monoclinic WMoSSe₃ (Cm, no. 8), +3.6% shear strain between [010] and [100]; GFN1-xTB (tight binding); calculated E_g^dir 1.481 eV
trigonal Hf₂V (P-3m1, no. 164), at 1 GPa; PBEsol; N(E) within ~0.2 eV of E_F 1.045 states/eV per atom
CoAl2O4 (Fd-3m), -2.4% uniaxial strain along [110]; LDA (remark: doubtful); electron band mass 2.21 mₑ
rhombohedral RuFe₃C₄ (R3, no. 146); PET-OMat-S (machine-learned potential) (remark: without LO-TO splitting); highest-frequency Γ mode without LO–TO splitting 763 cm⁻¹
tetragonal CoPtNi₆ (P4/mmm, no. 123); PBEsol; N(E) within ~0.2 eV of E_F 1.492 states/eV per atom; spin polarisation near the Fermi level -73.32 %; max. atomic spin moment m_s 1.860 μB
rhombohedral PbSnBi₂ (R3m, no. 160); MACE-MPA-0 (machine-learned potential) (remark: doubtful: it relaxed to a cell whose proportions differ from the given one's by over 8%); E_f 0.10 eV/atom
monoclinic GeSiN₂O (Cc, no. 9), +1.5% biaxial strain in the (100) plane; GLLB-SC (remark: doubtful); hole effective mass (harmonic mean over directions) 6.118 mₑ
orthorhombic TiTaAl₄ (Amm2, no. 38), +2% biaxial strain in the (010) plane; PBE; N(E) within ~0.2 eV of E_F 0.455 states/eV per atom; strain energy 8.935 meV/atom; ⟨σ_∥⟩ (tension positive) 4.223 GPa
tetragonal Zr₅SiN₈ (I-4, no. 82); PET-OMat-S (machine-learned potential); lowest ω_opt(Γ) (< 0 if imaginary) 79.20 cm⁻¹
monoclinic Ag₂PbZrS₄ (C2/m, no. 12); PET-OMat-S (machine-learned potential) (remark: without LO-TO splitting); highest-frequency Γ mode without LO–TO splitting 284 cm⁻¹
wurtzite AlN, +1.5% biaxial strain in the (0001) plane, other dimensions held; MEAM (force field); strain energy 7.586 meV/atom; ⟨σ_∥⟩ (tension positive) 7.394 GPa
rhombohedral TiCu (R-3m, no. 166); PBEsol; lowest ω_opt(Γ) (< 0 if imaginary) 112.8 cm⁻¹